Calculated properties

1. orthorhombic AuBr3Cs4 (Cmmm), neutral V_Br (site 2 of 2), pure-element reservoirs, 32-atom supercell: SevenNet-0 (machine-learned potential) energy of formation 2.43 eV
2. tetragonal CuPd6Pt (P4/mmm), neutral V_Cu, pure-element reservoirs, 32-atom supercell: PET-OMAD-S (machine-learned potential) energy of formation 1.57 eV
3. cubic RuTa15 (Pm-3m), neutral V_Ta (site 4 of 4), 32-site supercell, μ_Ru at the Ru-rich limit: r2SCAN+D3(BJ) energy of formation 3.38 eV
4. tetragonal La4O2Sn3Sr2 (I4/mmm), neutral Sr_La, pure-element reservoirs, 33-atom supercell: PET-OMAD-S+D3(BJ) (machine-learned potential) energy of formation 0.18 eV
5. tetragonal Mg4SbSn (P4/mmm), neutral Sb_Sn, pure-element reservoirs, 48-atom supercell: DFT-PBEsol (remark: doubtful) energy of formation 0.21 eV
6. Mo3Rh5 (Amm2), neutral Rh vacancy (site 1 of 3), 32-atom cell, Mo-rich: DFT-PBEsol energy of formation 2.50 eV
7. monoclinic Al6AsSb5 (Cm), neutral V_Sb (site 3 of 5), pure-element reservoirs, 48-atom supercell: PET-MAD-S 1.6+D3(BJ) (machine-learned potential) energy of formation 3.75 eV
8. monoclinic ordered Ta0.375Nb0.625As0.375P0.625 (Cm), neutral V_Nb (next to 4 As and 2 P), pure-element reservoirs, 32-atom supercell: DFT-PBEsol energy of formation 4.01 eV
9. rhombohedral BPPt6Sr2 (R-3m), neutral P_i, pure-element reservoirs, 30-atom supercell: AM05 (remark: doubtful: it includes the strain energy of another functional's geometry) energy of formation 0.15 eV
10. hexagonal GaO2Pd (P6_3/mmc), neutral H_i, pure-element reservoirs, 32-atom supercell: LAK (remark: doubtful: it includes the strain energy of another functional's geometry) energy of formation 0.18 eV
11. YIrInGa4 (P4/mmm), neutral In-on-Ga antisite, 28-atom cell, from the pure elements: MACE-MPA-0 (machine-learned potential) energy of formation 0.47 eV
12. In6N5As (P31m), neutral As-on-In antisite (site 1 of 3), 36-atom cell, from the pure elements: DFT (LDA) (remark: doubtful: it includes the strain energy of another functional's geometry) energy of formation 2.29 eV
13. AlClS, neutral V_Al in a sheet, pure-element reservoirs, 36-atom supercell: DFT-HSE06 (remark: doubtful: it includes the strain energy of another functional's geometry) energy of formation 6.86 eV
14. trigonal S3TeVW (P3m1), neutral S_Te (next to 3 W), pure-element reservoirs, 36-atom supercell: rVV10 energy of formation -1.82 eV
15. trigonal Al3IrNi2Y3 (P31m), neutral Al_i, pure-element reservoirs, 27-atom supercell: DFT-HSE06 (remark: doubtful: it includes the strain energy of another functional's geometry) energy of formation 0.56 eV
16. tetragonal Al2GaZr (P4/mmm), neutral V_Zr, pure-element reservoirs, 32-atom supercell: DFT-r2SCAN (remark: doubtful) energy of formation 1.50 eV
17. Pb6S2Se3Te (P-1), neutral Pb vacancy (next to 2 S, 3 Se and 1 Te), 36-atom cell, from the pure elements: DFT-r2SCAN energy of formation 2.35 eV
18. tetragonal CoFe2Ni3Pt2 (P4mm), neutral V_Fe (next to 8 Ni and 4 Pt), pure-element reservoirs, 32-atom supercell: r2SCAN+rVV10 (remark: doubtful: it includes the strain energy of another functional's geometry) energy of formation 2.14 eV
19. hexagonal Bi2S6Ta3 (P6_3/mcm), neutral He_i, pure-element reservoirs, 44-atom supercell: MACE-MPA-0 (machine-learned potential) energy of formation 0.04 eV
20. orthorhombic GaIn5P2Sb4 (Pmm2), neutral Ga_i, pure-element reservoirs, 24-atom supercell: SevenNet-0 (machine-learned potential) energy of formation 1.18 eV
21. Ti3CrCN3 (R3m), neutral N vacancy (site 2 of 3), 32-atom cell, from the pure elements: DFT-HSE06 (remark: doubtful: it includes the strain energy of another functional's geometry) energy of formation 2.50 eV
22. monoclinic MgO6Zn5 (C2/m), neutral V_O (next to 6 Zn), pure-element reservoirs, 36-atom supercell: DFT-r2SCAN energy of formation 4.70 eV
23. cubic Al2La5Ru3 (I2_13), neutral V_Al, pure-element reservoirs, 40-atom supercell: TM (remark: doubtful: it includes the strain energy of another functional's geometry) energy of formation 2.07 eV
24. tetragonal CuIr2Ti (P4/mmm), neutral V_Ti, pure-element reservoirs, 32-atom supercell: DFT-r2SCAN energy of formation 4.69 eV
25. NaAcFeH6 (P3m1), neutral H vacancy (site 1 of 2), 27-atom cell, from the pure elements: SevenNet-0 (machine-learned potential) energy of formation 0.89 eV
26. orthorhombic AlCo2Zr2 (Immm), neutral B_i, pure-element reservoirs, 30-atom supercell: DFT-HSE06 (remark: doubtful: it includes the strain energy of another functional's geometry) energy of formation -0.38 eV
27. monoclinic B2GaP3 (Cm), neutral V_P (site 1 of 6), pure-element reservoirs, 24-atom supercell: DFT-HSE06 (remark: doubtful: it includes the strain energy of another functional's geometry) energy of formation 4.23 eV
28. Ga8P7As (P1), neutral Ga vacancy (site 5 of 8), 32-atom cell, from the pure elements: DFT-PBEsol energy of formation 4.25 eV
29. orthorhombic AlAu5Pd6 (Immm), neutral V_Pd (next to 2 Al, 6 Au and 5 Pd), pure-element reservoirs, 24-atom supercell: DFT-r2SCAN energy of formation 1.15 eV
30. orthorhombic Nb2Si6W (C222), neutral Nb_W, pure-element reservoirs, 36-atom supercell: mBEEF (remark: doubtful: it includes the strain energy of another functional's geometry) energy of formation -0.88 eV
31. rhombohedral BiBr6Li2Na (R3), neutral Bi_i, pure-element reservoirs, 40-atom supercell: vdW-DF3-opt1 (remark: doubtful: it includes the strain energy of another functional's geometry) energy of formation 2.07 eV
32. monoclinic HfN3TiZr (P2/m), neutral V_Ti (site 1 of 2), pure-element reservoirs, 24-atom supercell: DFT-r2SCAN energy of formation 3.09 eV